Computed values

At the hybrid DFT (HSE06) level, B4N4H3F3 (R3) shows a calculated band gap of 6.15 eV. At the an optimally tuned hybrid with spin-orbit coupling level, orthorhombic HgZnS2 (No. 26) shows a calculated band gap of 1.88 eV. At the hybrid DFT (HSE06) level, trigonal Ca2SnS3 (No. 164) shows a calculated band gap of 2.25 eV. According to hybrid DFT (HSE06), triclinic ZrNbO2Cl4 (No. 2) has a calculated band gap of 2.64 eV. At the hybrid DFT (HSE06) level, trigonal Sr19V12O49 (No. 143) shows a calculated band gap of 3.25 eV. According to hybrid DFT (HSE06), orthorhombic CdHSI (No. 31) has a calculated band gap of 2.30 eV. At the r2SCANh level, NaBaP (P-62m) shows a calculated band gap of 1.71 eV. At the r2SCAN+rVV10 level, Pt3Tl2Pb (P6/mmm) shows a calculated band gap of 0.00 eV. According to DD-r2SCANH with spin-orbit coupling, Sr2LaAlO5 (Fmmm) has a calculated band gap of 6.18 eV. At the an optimally tuned hybrid with spin-orbit coupling level, monoclinic BiPdNbO5 (No. 6) shows a calculated band gap of 2.40 eV. At the hybrid DFT (HSE06) level, rhombohedral LiCrTeSe (No. 160) shows a calculated band gap of 0.94 eV. In experiments on ScBr3 (R-3), the optical gap is 3.5 eV (p to d band edge, approximate, optical absorption). According to TASK, ScBr3 (R-3) has a calculated band gap of 3.96 eV. At the hybrid DFT (HSE06) level, rhombohedral Pb2TmSbO6 (No. 148) (remark: 4f levels left out) shows a calculated band gap of 3.98 eV. According to DFT-PBE, cubic MgCu2Sn (No. 225) has a calculated band gap of 0.00 eV. At the hybrid DFT (HSE06) level, monoclinic Li13(PNO3)(PO4)3 (No. 6) shows a calculated band gap of 5.65 eV. At the DFT (r2SCAN) level, orthorhombic Li7BaZn (No. 25) shows a calculated band gap of 0.00 eV. According to HSE06+D3, ZnSb2F8 (C2/m) has a calculated band gap of 5.74 eV. At the hybrid DFT (HSE06) level, tetragonal NaCuTe (No. 129) shows a calculated band gap of 1.64 eV. According to an optimally tuned hybrid with spin-orbit coupling, spinel CdRh2O4 has a calculated band gap of 2.38 eV. According to DFT (r2SCAN), orthorhombic BaAg2Pb (No. 59) has a calculated band gap of 0.00 eV. At the DD-r2SCANH with spin-orbit coupling level, ilmenite-type zinc metasilicate shows a calculated band gap of 7.50 eV. According to hybrid DFT (HSE06), orthorhombic ScTa2O2N3 (No. 63) has a calculated band gap of 2.54 eV. At the DFT (r2SCAN) level, hexagonal BaNbO3 (No. 194) shows a calculated band gap of 0.10 eV. At the r2SCAN+D4 level, SbO2F (C2/c) shows a calculated band gap of 2.28 eV. At the hybrid DFT (HSE06) level, cubic CaSc2O4 (calcium scandium oxide) (No. 227) shows a calculated band gap of 5.57 eV. According to hybrid DFT (HSE06), PON (P32) has a calculated band gap of 7.17 eV. According to hybrid DFT (HSE06), monoclinic Mg2WRe2O12 (No. 14) has a calculated band gap of 4.69 eV. According to hybrid DFT (HSE06), cubic CsLiCrO4 (lithium cesium chromate) (No. 216) has a calculated band gap of 4.37 eV. At the hybrid DFT (HSE06) level, rhombohedral NaAgBi2S4 (No. 166) shows a calculated band gap of 1.55 eV. At the hybrid DFT (HSE06) level, tetragonal BaLaCrS4 (No. 107) shows a calculated band gap of 2.18 eV. At the hybrid DFT (HSE06) level, MgIn2O4 (Imma) shows a calculated band gap of 2.97 eV. According to hybrid DFT (HSE06), cubic LuHO (lutetium hydride oxide) (No. 216) has a calculated band gap of 5.04 eV.